DFT results

formula  symmetry  theory  result
Ir-Rh-Al compound Ir2RhAl3  Cmmm  DFT-r2SCAN  enthalpy of formation -1.08 eV atom⁻¹
La-Y-Pt-Cu compound LaYPtCu  Amm2  DFT-HSE06  computed VBM–CBM gap 0.00 eV